gaseous GaH3(AsH3)⁺, doublet, cation of: (arsine)trihydridogallium / ωB97X-D3(BJ) / Hirshfeld charge on the Ga atom: 0.45 e / least positive Hirshfeld charge on one lone H on the central Ga: -0.05 e / most positive Hirshfeld charge on one lone H on the central Ga: 0.03 e / Hirshfeld charge on the arsine ligand: 0.53 e / Hirshfeld spin population on the Ga atom: 0.36 / lowest Hirshfeld spin population on one lone H on the central Ga: 0.00
gaseous GaCpMe, name: (cyclopentadienyl)(methyl)gallium / ωB97X-D3(BJ) / Hirshfeld charge on the Ga atom: 0.29 e / Hirshfeld charge on the cyclopentadienyl ligand: -0.17 e / Hirshfeld charge on the methyl ligand: -0.13 e / Hirshfeld spin population on the Ga atom: 0.60 / Hirshfeld spin population on the cyclopentadienyl ligand: 0.15 / Hirshfeld spin population on the methyl ligand: 0.26